We ran DFT-r2SCAN on monoclinic Rh6VO4(PO4)5 (space group C2) and found that its magnetic moment per atom is 0.00 μB per atom.
When orthorhombic NbCu3 (space group Cmcm) is calculated with DFT-r2SCAN, the magnetic moment per atom is 0.00 μB per atom.
When W2Re4B3 (space group Ima2) is calculated with r2SCAN+rVV10, the magnetic moment per atom is 0.00 μB per atom.
When orthorhombic V3N (space group Cmc21) is calculated with DFT-r2SCAN (remark: the magnetic order is undecided), the magnetic moment per atom is 0.07 μB per atom.